Calculated properties

Formula; Space group; Case; measured; Method; Remark; Result
Ni2CuAuSn8; P4/mmm; 2 + 2 superlattice; -; MACE-MPA-0 (machine-learned potential); -; volume per atom 22.9 Å3/atom
SrEu2Bi2; P-3m1; -; -; r²SCAN; -; ΔE_f -1.06 eV atom⁻¹
Bi2TaNbO8; P-1; 2 + 2 superlattice; -; r²SCAN; -; volume per atom 13.3 Å3/atom
ordered TiNiSi0.5Ge0.5; Pmc21; 4 + 4 superlattice; -; GGA-PBEsol; -; "shear modulus (VRH average) 101.7 GPa; E_VRH 256.8 GPa; Poisson's ratio (Hill) 0.263; longitudinal wave velocity of the polycrystalline aggregate 6.918 km/s; transverse acoustic velocity v_T in polycrystalline form 3.922 km/s; Θ_D (elastic) 550.2 K"
IrGaSi; P2/c; 2 + 2 superlattice; -; PET-OMAD-S (machine-learned potential); -; "shear modulus (VRH average) 54.69 GPa; E_VRH 146.9 GPa; Poisson's ratio (Hill) 0.343; longitudinal wave velocity of the polycrystalline aggregate 4.665 km/s; transverse acoustic velocity v_T in polycrystalline form 2.279 km/s; Θ_D (elastic) 307.4 K"
OsN2; Pnnm; -; -; HSE; -; volume per atom 8.9 Å3/atom
ordered K0.5Na0.5NbO3; P4mm; 1 + 1 superlattice; -; DD-RSH-CAM; -; median optical excitation energy 8.591 eV
NbNi; P4/mmm; -; NbNi (phase not stated): formation enthalpy = -45.2 kJ/mol; SevenNet-l3i5 (machine-learned potential); doubtful: it relaxed to a cell whose proportions differ from the given one's by over 8%; ΔE_f -0.11 eV atom⁻¹
Mn4Fe2AlGa; Pmmm; 1 + 1 superlattice; -; vdW-DF; -; "density of states N(E) averaged over approximately E_F ± 0.4 eV 0.873 states/eV per atom; spin polarisation near the Fermi level 10.37 %; highest spin moment of any atom 1.933 Bohr magnetons"
NbNiPd; Pmmm; 1 + 1 superlattice; -; r²SCAN; -; volume per atom 14.3 Å3/atom
YGe3; Cmcm; -; -; r2SCAN+SOC; -; calculated band gap 0.00 eV
MnNiSeS; Pmm2; 1 + 1 superlattice; -; DFT-LDA; -; volume per atom 16.1 Å3/atom
TiPdNiAl; F-43m; -; -; TM; doubtful: it includes the strain energy of another functional's geometry; ΔE_f -0.63 eV atom⁻¹
Ti4Fe2IrRh; P4/mmm; 1 + 1 superlattice; -; GGA-PBEsol; -; volume per atom 13.6 Å3/atom
Cs2PdSb2; Cmcm; -; -; HSE; -; "a-axis lattice constant 7.729 Å; unit-cell parameter b 15.29 Å; c lattice constant 6.838 Å; volumetric mass density 5.060 g/cm^3; mean nearest-neighbour (NN) spacing 3.085 Å; average distance from Sb to its 3 nearest neighbors 2.703 Å"
ScGaGeTe; P2/m; 1 + 1 superlattice; -; GGA-PBEsol; -; ΔE_f -0.46 eV atom⁻¹
Zr2Mn2Zn6CuHg; R3m; 1 + 1 superlattice; -; PBEsol+DMFT; -; "maximum long-time d-shell magnetic moment in the paramagnetic phase 2.374 Bohr magnetons; maximum equal-time d-shell moment 2.926 Bohr magnetons"
PbSe2; Pnnm; -; -; r2SCANh; -; calculated band gap 1.07 eV
CoIrPt2Cu2; C2/m; 1 + 1 superlattice; -; BEEF-vdW; -; magnetic moment per atom 0.44 μB per atom
Ga2SSe2; I41md; -; -; HSE; -; volume per atom 27.9 Å3/atom
Pb2Hg2S3Se; R3m; -; -; r²SCAN; -; volume per atom 24.4 Å3/atom
ordered Ta3Al0.5Ga0.5; Amm2; 1 + 1 superlattice; -; r²SCAN; -; ΔE_f -0.18 eV atom⁻¹
Ba2FeRuO6; Fm-3m; -; -; RPA@r2SCAN; -; ΔE_f -2.13 eV atom⁻¹
LaGaSe2; Pmn21; -; -; MS-PBEl; -; "directional harmonic mean hole mass ⟨1/m_h*⟩⁻¹ 0.364 m_e; median optical excitation energy 3.913 eV"